Relaxed structures from a DFT study of cleavage through a sheet of P on Rh sites in the (111) plane of Rh (Fm-3m); 4.0 P per nm² or 1 per 4 primitive cells of the plane, neutral cell, cut between atomic planes 2.19 Å apart

They can include metastable forms, forms that only their symmetry keeps from distorting, and reference structures, such as a clean host or a free molecule. Many lattices were held, and may come from another functional. Learned potentials proposed many of the starting structures, and made any amorphous part.

A slab (1 P and 27 Rh atoms), relaxed in r2SCAN with the first 4 atoms held:
28
Lattice="5.3743 0 0 2.6871 4.6543 0 0 0 25.7" pbc="T T F"
Rh 1.344 0.776 12.832
Rh 4.031 0.776 12.832
Rh 2.687 3.103 12.832
Rh 5.374 3.103 12.832
Rh 1.342 0.775 6.293
Rh 4.03 0.773 6.296
Rh 2.683 3.103 6.296
Rh 5.374 3.104 6.296
Rh 2.687 1.552 8.44
Rh 5.371 1.552 8.441
Rh 4.029 3.876 8.441
Rh 6.716 3.878 8.438
Rh 0 0 10.617
Rh 2.686 0 10.617
Rh 4.03 2.326 10.629
Rh 6.716 2.326 10.617
Rh 2.687 1.548 15.043
Rh 5.374 1.553 15.045
Rh 4.027 3.876 15.041
Rh 6.717 3.877 14.997
Rh 2.693 0.024 17.211
Rh 4.03 2.324 17.233
Rh 6.688 2.317 17.225
Rh 2.7 4.627 17.212
P 1.362 0.793 19.258
Rh 4.41 0.796 19.437
Rh 2.533 2.805 19.434
Rh 5.203 3.423 19.433

A periodic cell of the crystal with a sheet of the guest (Rh27P), relaxed in r2SCAN:
{"group": "R-3m", "cell": {"a": 5.374, "c": 46.003}, "sites": [["P", "3a", 0, 0, 0], ["Rh", "6c", 0, 0, 0.1428], ["Rh", "6c", 0, 0, 0.2855], ["Rh", "6c", 0, 0, 0.4285], ["Rh", "9e", 0, 0.5, 0], ["Rh", "18h", 0.0003, 0.5002, 0.5716], ["Rh", "18h", 0.0005, 0.5002, 0.1428], ["Rh", "18h", 0.0023, 0.5011, 0.7134]]}

A periodic cell of the crystal with a sheet of the guest (1 P and 27 Rh atoms), relaxed in r2SCAN:
28
Lattice="5.3743 0 0 2.6871 4.6543 0 -2.6871 -1.5514 15.3593" pbc="T T T"
Rh 1.349 0.763 1.106
Rh 4.025 0.755 1.081
Rh 2.713 3.081 1.052
Rh 5.38 3.068 1.062
Rh 5.377 1.548 3.282
Rh 2.689 1.551 3.28
Rh 4.031 3.872 3.283
Rh 6.713 3.88 3.288
Rh -0.003 0.003 5.474
Rh 2.685 0.006 5.481
Rh 1.343 2.337 5.473
Rh 4.032 2.33 5.477
Rh 1.346 0.781 7.674
Rh 4.033 0.784 7.67
Rh 2.684 3.113 7.678
Rh 5.379 3.111 7.676
Rh -1.337 -0.765 9.862
Rh 1.351 -0.774 9.87
Rh 0.012 1.553 9.868
Rh 2.693 1.556 9.871
Rh 4.045 2.322 12.045
Rh 0.038 -0.014 12.098
Rh 2.716 0 12.069
Rh 1.357 2.304 12.094
Rh 4.075 0.779 14.244
P 1.1 1.178 14.245
Rh 2.661 3.061 14.27
Rh 5.317 3.204 14.255
